Crystal  Space group  Functional  Result
monoclinic sodium silver cerium chloride (NaAg₂CeCl₈)  P2/m, #10  r2SCAN+rVV10  electron effective mass for density of states calculations 7.6 mₑ; 300 K effective density of conduction-band states NC 5.3e+20 cm⁻³; ΔE to next CB (same spin) 0.35 eV; valence-band hole effective mass 4.2 mₑ; mdh* 6.5 mₑ; NV (300 K) 4.2e+20 cm⁻³
orthorhombic strontium zinc fluoride (Sr₂ZnF₆)  Cmce, #64  r2SCAN  electron effective mass for density of states calculations 0.64 mₑ; 300 K effective density of conduction-band states NC 1.3e+19 cm⁻³; energy of the next conduction band above the lowest one 2.98 eV; valence-band hole effective mass 6.2 mₑ; mdh* 11 mₑ; NV (300 K) 9.7e+20 cm⁻³